First-principles data

[ωB97M-V//r²SCAN+rVV10] HF on dried a-SiO2, free OH density 1.4 × 10¹⁴ cm⁻², with strained, exposed Si, non-dissociative adsorption, θ = 0.69 nm⁻² (remark: the same calculation in r2SCAN+rVV10 missed its lab check; one small patch, and a learned potential made the glass; the surface is metastable, as it has a lower form): E_slab+ads − E_slab − E_ads,free = -0.69 eV
[RPA@PBEsol//r²SCAN+rVV10] AlMe3 adsorbed on amorphous Al2O3 with 7.2 F per nm², non-dissociative adsorption, θ = 0.90 nm⁻² (remark: not checked against measurements; partly dissociated, with a bond stretched by over 18%; one small patch, and a learned potential made the glass; counts from the monomer, though the vapour can be largely dimers; the surface is metastable, as it has a lower form; at best metastable, as a reacted form is lower in r2SCAN+rVV10; a bond of the surface opens): E_slab+ads − E_slab − E_ads,free = -1.22 eV